DFT results

Calculations on the (100) surface of Mg2HgZn2Te5 (Imm2) (4.4 Å film) with HSE yield a theoretical smallest direct gap of 3.003 eV.
With r2SCAN+rVV10, we obtain for the Al<sub>2</sub>SbBi(110) surface (I-42d, no. 122) (8.8 Å film) an ionization energy of 4.8 eV.
Calculations on Ga<sub>2</sub>Te<sub>5</sub> (Cmc2<sub>1</sub>, no. 36) with rev-vdW-DF2 yield a volume of 32 Å³/atom.
With GGA-PBEsol, we obtain for an As substitutional on Si (site 3 of 3) in La<sub>2</sub>Pt<sub>3</sub>InSi<sub>4</sub> (C222, no. 21) (1 in 12) a density of states within about 0.4 eV of the Fermi level of 0.302 states/eV per atom.
Calculations on an As substitutional on S (site 1 of 3) in HfSnS<sub>3</sub>Se (P-1, no. 2) (1 in 12) with optB86b-vdW (remark: doubtful: the moment doesn't fit the electron count, so bands are partly filled on this k-mesh) yield a net spin moment of the cell of 0.600 μB and a largest spin moment on one atom of 0.143 μB.
Calculations on a Pb substitutional on Ga (3-fold site) in Ba<sub>2</sub>Sr<sub>3</sub>InGa<sub>5</sub> (P-6m2, no. 187) (1 in 20) with vdW-DF3-opt2 yield a density of states within about 0.4 eV of the Fermi level of 0.595 states/eV per atom.
Calculations on the Cd<sub>3</sub>Zn<sub>2</sub>S<sub>5</sub>(100) surface (C2, no. 5) (4.5 Å film) with r²SCAN yield an ionization energy of 6.4 eV.
With LDA, we obtain for AlB2-type MgB<sub>2</sub> (P6/mmm, no. 191) a density of states within about 0.4 eV of the Fermi level of 0.228 states/eV per atom.
Calculations on Ag6InGa8 (R-3) with r²SCAN (remark: doubtful) yield a density of states within about 0.4 eV of the Fermi level of 0.263 states/eV per atom.
Calculations on a nanosheet of TiTe (P4/nmm, no. 129) (4 layers) with HSE06+D3(BJ) yield a density of states within about 0.2 eV of the Fermi level of 0.446 states/eV per atom.
Calculations on VW<sub>2</sub>MoSi<sub>8</sub> (P4/mmm, no. 123) with r²SCAN yield a density of states within about 0.4 eV of the Fermi level of 0.217 states/eV per atom.
Calculations on a neutral Sn vacancy (next to 6 S) in a sheet of TaSn<sub>3</sub>S<sub>6</sub>Se<sub>2</sub> (36-atom cell) with EV93 yield a density of states within about 0.4 eV of the Fermi level of 0.265 states/eV per atom.
With HSE, we obtain for As substituting for Te (site 2 of 3) in Cd2ZnTe3 (Cc) (1 in 18) (remark: doubtful: it includes the strain energy of another functional's geometry) a substitution energy of 1.9 eV.
With LDA, we obtain for neutral H at an interstitial site in GeSi<sub>2</sub> (I4<sub>1</sub>/amd, no. 141) (30-atom cell, Ge-rich) (remark: doubtful: it includes the strain energy of another functional's geometry) a formation energy of 1.2 eV.
Calculations on ScZrRuIr (F-43m, no. 216) with GGA-PBEsol yield a Poisson's ratio (Hill average) of 0.306, a longitudinal speed of sound in a polycrystal of 5.327 km/s, a transverse speed of sound in a polycrystal of 2.819 km/s and an elastic Debye temperature of 367.8 K.
Calculations on Sc3Cu3SiGe2 (P-62m) with LDA yield a density of states within about 0.2 eV of the Fermi level of 0.191 states/eV per atom.